Formula & System & Method & Remark & Result \\
\hline
elementary step Hf(NH)F* → HfF* + NH* on HfN(100) with mixed Hf/N termination & - & r2SCAN+rVV10//rev-vdW-DF2 & this method puts whole depositions too far uphill & reaction energy (each species adsorbed separately) 2.30 eV \\
gas-phase protolysis Ti(N(CH3)2)4 + (CH3)3CNH2 → Ti((CH3)3CNH)(N(CH3)2)3 + HN(CH3)2 & - & ωB97M-V//ωB97X-D3(BJ) & this method missed its lab check on activation energies & activation enthalpy at 298 K (from separated reactants, singlet path) 46.9 kJ/mol \\
amorphous multicomponent oxide with In, Ga and Zn cations in a mole ratio of 1:4:1 & Ga atom (bonded to 4 O; 3.56 Å from the defect) at interstitial H (charge +1; as a hydroxyl; nearest metals Ga at 2.4 Å, Ga at 2.6 Å, In at 2.6 Å, Zn at 2.8 Å and In at 3.3 Å) & r²SCAN & not checked against measurements; a learned potential made the glass; includes a lasting rearrangement of the glass; without the cell's charged background, about 0.2 eV higher per unit of positive charge; with the core hole its sign may differ & initial-state Ga 1s binding-energy shift (relative to its element's mean in the defect-free film) -0.44 eV; initial-state Ga 1s binding-energy shift (relative to the same atom without the defect) -0.13 eV \\
gas-phase dissociative ionization e⁻ + CoCp(C2Me2)(CO) → Co(C2Me2)(CO) + Cp⁺ + 2 e⁻ & C2Me2: 2-butyne & B2GP-PLYP-D3(BJ)//ωB97X-D3(BJ) & not checked against measurements; the double hybrid and the other functionals disagree; spin-contaminated; an electronic state is unsure & thermochemical threshold energy at 0 K 12.95 eV \\
splitting of surface-bound SiH3I into surface-bound SiH3 and one iodine adatom on the nickel/silicon-terminated (010) face of NiSi (b the shortest axis, c the longest) & - & r2SCAN+rVV10//rev-vdW-DF2 & the same calculation in rev-vdW-DF2 missed its lab check; it probably has a faster way to split; the top lies below the separated reactants or products & activation barrier from the adsorbed reactant -0.01 eV; energy of the transition state relative to the gas-phase reactant -1.37 eV \\
rocksalt magnesium oxide & (Ti_Mg–Sc_Mg) defect complex, lowest-energy configuration for each charge state & HSE & the supercell may bias an open shell's anisotropy; not checked against measurements & slope of the formation energy with tensile biaxial strain in the (001) plane (charge 0, minimum over orientations) -126 meV/%; slope of the formation energy with tensile biaxial strain in the (001) plane (charge 0, maximum over orientations) -102 meV/%; slope of the formation energy with tensile strain under uniaxial stress along [110] (charge 0, minimum over orientations) -84 meV/%; slope of the formation energy with tensile strain under uniaxial stress along [110] (charge 0, maximum over orientations) -13 meV/% \\
hydroxylated (-111)-oriented monoclinic HfO2 surface with 2.3 × 10¹⁴ terminal and 2.3 × 10¹⁴ bridging OH per cm² & band of the skeletal bend at Si bonded to two C, N and O (2 modes per cell) at the reacting site after the step O-H* + SiMe2(NMe2)2 → O-SiMe2(NMe2)* + HNMe2, in-plane cell area of 1.3 nm² & r2SCAN+rVV10 & not checked against measurements; the product may have lower forms; less sure, as it couples to atoms that were held & infrared intensity (per cell, field normal to the surface) 1.6 km/mol \\
a-InGaZnO4 with OH (reconstructed) & recoil ejection of Ga from the surface, individual trajectory of gallium recoiling perpendicularly outward from 1.74 Å below the slab's highest atom, initial kinetic energy 16.41 eV, 4 Ga–O bonds to the surface, 0 K, 1.16 nm² cell & r2SCAN molecular dynamics & a learned potential made the glass & rise of the Ga (at 8.04 fs) 0.54 Å; rise of the Ga (at 16.53 fs) 1.07 Å; rise of the Ga (at 24.02 fs) 1.51 Å; rise of the Ga (at 34.52 fs) 2.04 Å; rise of the Ga (at 45.02 fs) 2.51 Å; rise of the Ga (at 57.02 fs) 3.00 Å \\